DFT results

We ran r2SCAN meta-GGA on Fe1 Mn2 Ni8 Pt1 (Cm) and found that its mean nearest-neighbour (NN) distance of nickel for a coordination number of 12 is 2.536 angstrom. We ran DFT (PBEsol) on Co1 Fe9 Mn3 Ni2 (Cm) (remark: doubtful) and found that its mean nearest-neighbour (NN) distance of nickel for a coordination number of 12 is 2.450 angstrom and its mean nearest-neighbour (NN) distance of cobalt for a coordination number of 12 is 2.447 angstrom. When Co4 Ni5 Pt4 Rh1 (Pm) is calculated with DFT (PBEsol), the mean nearest-neighbour (NN) distance of nickel for a coordination number of 12 is 2.580 angstrom and the mean nearest-neighbour (NN) distance of rhodium for a coordination number of 12 is 2.615 angstrom. When Al6 Ni3 Ti1 (Amm2) is calculated with r2SCAN meta-GGA, the mean nearest-neighbour (NN) distance of nickel for a coordination number of 12 is 2.629 angstrom. When FePd8Ni2 (C2/m) is calculated with r2SCAN meta-GGA, the mean nearest-neighbour (NN) distance of nickel for a coordination number of 12 is 2.690 angstrom. We ran DFT (PBEsol) on Ir2Co8NiPt (C2) and found that its mean nearest-neighbour (NN) distance of nickel for a coordination number of 12 is 2.509 angstrom and its mean nearest-neighbour (NN) distance of platinum for a coordination number of 12 is 2.572 angstrom. We ran r2SCAN meta-GGA on Co2 Cu6 Ni1 Pt1 (Pm) and found that its mean nearest-neighbour (NN) distance of nickel for a coordination number of 12 is 2.567 angstrom and its mean nearest-neighbour (NN) distance of platinum for a coordination number of 12 is 2.578 angstrom. When Ag4 Mg1 Ni3 Pd1 (Imm2) is calculated with r2SCAN meta-GGA, the mean nearest-neighbour (NN) distance of nickel for a coordination number of 12 is 2.707 angstrom.